Calculated properties

orthorhombic Ti₅Si₄ (Pnma); DFT-r2SCAN; work of adhesion to Cu(111) by r2SCAN 2.76 J/m²; energy of the interface with Cu(111) by r2SCAN 0.72 J/m²; wetting ratio with Cu(111) by r2SCAN 0.88